r²SCAN run on Ca2GaSbN4 (Pmn21) finished: computed bandgap = 1.36 eV
HSE run on BaCa2N2 (P-3m1) finished: computed bandgap = 2.08 eV
r2SCAN+rVV10 run on hexagonal Y(OH)3 finished: computed bandgap = 4.34 eV
GW (G₀W₀@HSE06) run on YTa3O9 (P21/m) finished: computed bandgap = 5.65 eV
HSE run on La2AlTe (Cmcm) finished: computed bandgap = 0.00 eV
r2SCANh run on Li2CeN2 (P-3m1) finished: computed bandgap = 2.37 eV
HSE run on CaAl4Si2O10(OH)2 (Cc) finished: computed bandgap = 6.60 eV
DD-RSH-CAM with spin-orbit coupling run on Ba2O(SeO4) (C2/m) finished: computed bandgap = 5.82 eV
HSE run on NbTe4Br (C2/c) finished: computed bandgap = 0.69 eV
GW (G₀W₀@HSE06) run on BaMo2TeO9 (P21) finished: computed bandgap = 5.12 eV
HSE run on LiNi3AlO5 (C2/m) finished: computed bandgap = 4.61 eV
HSE run on Ag3Cl2F (I4/mmm) finished: computed bandgap = 2.09 eV